At the GGA-PBEsol level, Al2 B1 Ga1 N4 [No. 82] shows a cell volume per atom of 9 Å^3/atom.